{"formula": "the reaction Co(acac)3(g) + 9/2 SiH2I2(g) → CoSi2(s) + 5/2 SiI2(g) + 9/2 C2H2(g) + 6 CO(g) + 21/2 H2(g) + 4 I(g)", "case": "acac: acetylacetonate", "xc": "RPBE//rev-vdW-DF2", "remark": "this method missed its lab check, putting depositions too far uphill", "electronic reaction energy [eV]": 25.91, "reaction free energy with each gas at 1 bar (200 °C) [eV]": 9.07, "reaction free energy with each gas at 1 bar (300 °C) [eV]": 6.06, "reaction free energy with each gas at 1 bar (400 °C) [eV]": 3.03}
{"formula": "hydroxylated monoclinic ZrO2(-111), with 4.5 bridging OH per nm²", "case": "reaction Zr(NMe2)4 → Zr(NMe2)3* + NMe2* (Zr(NMe2)4 = tetrakis(dimethylamido)zirconium) at a full inhibitor layer of (dimethylamino)trimethylsilane (bound by SiMe3(NMe2) + H* → SiC3H9* + C2H7N; 3.0 per nm²), less one molecule per cell,, 1.33 nm² cell, gas at 10 Pa", "xc": "transition-state theory on HSE06-D3(BJ)//r2SCAN+rVV10", "remark": "not checked against measurements; from a constrained structure, not a true saddle; other bonds change too; the product can fall back, so it assumes a further step that takes 1 s; with estimated vibrations", "log10 of the net rate per site in s⁻¹, ignoring competing reactions (150 °C)": -3.4, "log10 of the net rate per site in s⁻¹, ignoring competing reactions (250 °C)": -4.9, "log10 of the net rate per site in s⁻¹, ignoring competing reactions (350 °C)": -7.4}
{"formula": "amorphous InGaO_x (In/Ga = 3/1)", "case": "O atom (bonded to 4 In; 3.10 Å from the defect) at interstitial H (charge -1; as H on metal; nearest metals Ga at 1.5 Å, Ga at 3.0 Å, In at 3.0 Å, Ga at 3.1 Å and Ga at 3.2 Å)", "xc": "HSE06 on r2SCAN geometries", "remark": "such values missed their lab check; a learned potential made the glass; usually not the lowest form at this charge", "quadrupole coupling C_Q of ¹⁷O [MHz]": 4.22}
{"formula": "F on O's site in amorphous InGaZnO4 of low density (4.75 g/cm³)", "case": "at an O site originally bonded to Ga at 1.81 Å, In at 2.05 Å, In at 2.21 Å", "xc": "DFT (r2SCAN)", "remark": "a learned potential made the glass; not checked against measurements; one site in one model; may include the glass's own relaxation", "transition level below conduction band (+1/-1) [eV]": -0.42}
{"formula": "AlH2(CH3) surface species on an Al3Ti(110) slab with aluminum termination", "xc": "detailed balance with unit sticking on r2SCAN+rVV10//rev-vdW-DF2", "remark": "the same calculation in rev-vdW-DF2 missed its lab check on binding energies", "log10 of the desorption rate constant in s⁻¹ (200 °C)": -5.3, "log10 of the desorption rate constant in s⁻¹ (300 °C)": -1.3, "log10 of the desorption rate constant in s⁻¹ (400 °C)": 1.4}
{"formula": "stack of α-In2Se3 (fourfold side down), α-In2Se3 (fourfold side down) and α-In2Se3 (fourfold side up) (bottom to top) in AbBcA CaAbC BaCcB stacking", "case": "site order: bottom to top, uppercase = anion", "xc": "HSE06 on r2SCAN+rVV10 geometries", "remark": "not checked against measurements; rough, as the gap is nearly or fully closed", "valence band maximum relative to the vacuum above (at 0.30 of the way from Γ to M) [eV]": -5.511, "share of the valence band maximum on layer 1 from the bottom [%]": 0.00, "share of the valence band maximum on layer 2 from the bottom [%]": 46, "share of the valence band maximum on layer 3 from the bottom [%]": 54, "conduction band minimum relative to the vacuum above (at Γ) [eV]": -5.370, "share of the conduction band minimum on layer 1 from the bottom [%]": 93}
{"formula": "Ti-doped orthorhombic Pbcn HfO2 with 12.5% of cation sites doped", "case": "relaxed lattice parameters and positions (zero stress), one Hf28Ti4O64 SQS, no configurational averaging", "xc": "r2SCAN+rVV10", "volume per cation site [Å³]": 35.62}
{"formula": "a-HfO2 with 6.7 F/nm²", "case": "reaction Hf* + 4 F* + 3 HI(g) → Hf vacancy + HfFI3(g) + 3 HF(g) at a top Hf atom (originally bonded to 5 F and 1 O), A = 1.19 nm² per surface cell", "xc": "HSE06-D3(BJ)//r2SCAN+rVV10", "remark": "r2SCAN+rVV10 missed its lab check on which materials etch; one patch of a glass that a learned potential made; the surface is metastable, as it has a lower form", "overall reaction energy per atom removed [eV]": 4.63}